First-principles data

[RPBE on rescaled rev-vdW-DF2 geometries] subsurface C interstitial in Ir(100), 1.7 C atoms/nm², most stable site up to 2.15 Å deep (remark: the same calculation in rev-vdW-DF2 missed its lab check on pure metals; the real surface reconstructs, unlike this one): absorption energy (C taken from gaseous CH4 minus 2 H2, negative if exothermic) = 3.71 eV, energy relative to C on the surface = 2.47 eV
[transition-state theory on RPBE with r²SCAN+rVV10's prefactor] single W adatom on Ni-substituted Mo(110) (Ni in 1/4 of the top layer) (remark: not checked against measurements; the added element's arrangement is assumed; the prefactor is assumed, and may be tenfold off): rate per path of exchange with a surface atom (25 °C) = 5e-08 s⁻¹, rate per path of exchange with a surface atom (100 °C) = 0.00046 s⁻¹, rate per path of exchange with a surface atom (250 °C) = 15 s⁻¹, rate per path of exchange with a surface atom (400 °C) = 4800 s⁻¹
[PBE0-D3(BJ)//ωB97X-D3(BJ)] gas-phase dissociative ionization e⁻ + AlMe(SMe) → AlMe⁺ + SMe + 2 e⁻ (remark: not checked against measurements): thermochemical threshold energy at 0 K = 10.09 eV
[DFT (r2SCAN)] layered hexagonal (held flat) AlN with In on 8.33% of the cation sites, clamped to the wurtzite phase's (0001) plane at +3% biaxial strain, one quasi-random Al44In4N48 cell (remark: not checked against measurements): lattice constant a = 3.236 Å, lattice constant c = 4.370 Å
[CCSD(T)//ωB97X-D3(BJ)] gas-phase dissociative ionization e⁻ + GeMe(OH)2 → GeMe(OH)⁺ + OH + 2 e⁻ (remark: not checked against measurements): thermochemical threshold energy at 0 K = 11.28 eV
[HSE06-D3(BJ)//r²SCAN+rVV10] amorphous SiO2 with a methylated surface, used as a model of SiOCH, having 2.8 Si-CH3 and 1.4 OH per square nanometer, reaction OH* + BuSH → SBu* + H2O (BuSH = butanethiol), 1.45 nm² cell (remark: r2SCAN+rVV10 missed its lab check on barriers; one patch of a glass that a learned potential made; the slab may have a lower form): activation barrier (from the adsorbed state) = 1.77 eV, transition-state energy (relative to the separated reactants) = 0.89 eV
[DFT (r2SCAN)] vacancy-compensated Al-doped HfO2 (monoclinic, P21/c) with 6.25% Al on cation sites and 1.56% vacancies on O sites, clamped to the polar phase's (001) plane at +1% biaxial strain, in its own lowest orientation, one quasi-random Hf30Al2O63 cell (remark: not checked against measurements): calculated band gap (counting any defect levels) = 4.57 eV
[LAK + Landauer transport] W at the (11-22)[1-100] symmetric tilt grain boundary in hcp Ru, substituting for Ru, 4.23 solute atoms per nm² (remark: the same calculation in r2SCAN missed its lab check on pure metals' clean boundaries; may not be converged): specific resistance added to the clean boundary's = 0.148 fΩ m², specific resistance = 0.541 fΩ m², mean electron reflection probability = 47.7 %, Landauer conductance per area = 0.8814 ×10¹⁵ S/m²
[rev-vdW-DF2] CH2N on a NiSi(010) surface terminated by both Ni and Si atoms (indexed with b < a < c) (remark: this method missed its lab check): formation energy (against CH4(g), NH3(g) and H2(g)) = 0.89 eV
[ωB97M-V//ωB97X-D3(BJ)] the gas-phase ion-pair formation e⁻ + ZrMe3 → ZrMe2⁺ + CH3⁻ + e⁻ (remark: not checked against measurements): thermochemical threshold energy at 0 K = 9.28 eV
[ωB97M-V//ωB97X-D3(BJ)] gas-phase dissociative ionization e⁻ + SiH3(Me-amd) → SiH3⁺ + Me-amd + 2 e⁻, Me-amd: N,N'-dimethylacetamidinato (remark: not checked against measurements): thermochemical threshold energy at 0 K = 11.92 eV
[DD-r²SCAN] 4H-SiC [P63mc], Ta on Si's site, on the quasi-cubic site of Si, net spin 1 μB at charge 0 and 2 μB at charge -1 (remark: such values missed their lab check): relaxation energy (charge 0, from the geometry of charge -1) = 0.38 eV, Huang Rhys factor (charge 0, from the geometry of charge -1) = 13, effective phonon energy (charge 0, along the 0/-1 configuration coordinate) = 25 meV, relaxation energy (charge -1, from the geometry of charge 0) = 0.34 eV, Huang Rhys factor (charge -1, from the geometry of charge 0) = 12, effective phonon energy (charge -1, along the 0/-1 configuration coordinate) = 23 meV
[LAK on r²SCAN geometries] amorphous In-Ga-Zn-O (In:Ga:Zn = 5:1:6), O atom (bonded to 1 In, 1 Ga and 2 Zn; 2.84 Å from the defect) at interstitial H (charge -1; as H on metal; nearest metals Zn at 1.7 Å, Zn at 1.7 Å, Ga at 2.8 Å, Zn at 3.0 Å and In at 3.1 Å) (remark: such values missed their lab check; a learned potential made the glass; usually not the lowest form at this charge): quadrupole coupling C_Q of ¹⁷O = 1.71 MHz
[hybrid DFT (HSE06)] substitutional nitrogen impurity (N_O) in an amorphous oxide of In and Ga in the atomic ratio 2:1, at an O site originally bonded to Ga at 1.83 Å, In at 2.11 Å, In at 2.19 Å, Fermi level at the conduction band minimum, against ½N2 and ½O2 (remark: a learned potential made the glass; not checked against measurements, and a related check on crystals missed; a single hole may be bound too weakly; one site in one model): formation energy (charge 0) = 4.63 eV
[r²SCAN-D4//ωB97X-D3(BJ)] reactant complex of the gas-phase reaction MoH2Cp2 + Si(OH)4 → MoH2(OSi(OH)3)Cp + CpH, singlet; second reactant: a molecular model of a silanol, in a model with no Si-H; surface modeled: silica (remark: not checked against measurements): enthalpy at 298 K relative to the separated reactants = -38.4 kJ/mol
[LC-ωPBE-D3(BJ)/SMD//B3LYP-D4 with no outer waters] aqueous half-reaction [CrO2Cl(OH)] + 2 H2O + 3 H⁺ + 3 e⁻ ⇌ [CrCl(OH)2(H2O)3] (remark: the same calculation in ωB97M-V/SMD missed its lab check; the method's mean absolute error on like measurements is 0.44 V): standard reduction potential vs SHE = 1.43 V